| Compound | Case | Theory | Remark | Result |
|---|---|---|---|---|
| bare Ir(111) | C atom (in CH3In; bonded to 3 H and In) of reacted InMe3 (split into CH3In (on Ir) and 2 × CH3 (on Ir)), coverage 0.98 per nm² | r²SCAN ΔSCF on r²SCAN+rVV10 geometries | not checked against measurements; other products may be lower | initial-state part of the C 1s shift (relative to C bonded to 3 H and In in gaseous InMe3, after adding the adsorbate-free surface's work function) 1.86 eV |
| α-cristobalite SiO2(101) with 4.9 Q³ silanols/nm² | C atom (bonded to 3 C and La; one of 3 alike) of intact adsorbed La(iPrCp)3, areal coverage of 0.61 per square nanometer | r²SCAN ΔSCF on r²SCAN+rVV10 geometries | not checked against measurements | initial-state part of the C 1s shift (relative to C bonded to 3 C and La in gaseous La(iPrCp)3) 0.21 eV |
| adsorbate-free Cu(111) | C atom (bonded to 3 H and C) of intact adsorbed Si(nPr)(OMe)3, areal coverage of 0.67 per square nanometer | r²SCAN ΔSCF on r²SCAN+rVV10 geometries | not checked against measurements | initial-state part of the C 1s shift (relative to C bonded to 3 H and C in gaseous Si(nPr)(OMe)3, after adding the adsorbate-free surface's work function) 0.94 eV |
| NiAl(110) (clean surface) | C atom (in a molecule with no bond to the surface; bonded to 3 H and C; one of 2 alike) of intact adsorbed Ru(EtCp)2, areal coverage of 1.08 per square nanometer | r²SCAN ΔSCF on r²SCAN+rVV10 geometries | not checked against measurements | initial-state part of the C 1s shift (relative to C bonded to 3 H and C in gaseous Ru(EtCp)2, after adding the adsorbate-free surface's work function) 0.42 eV |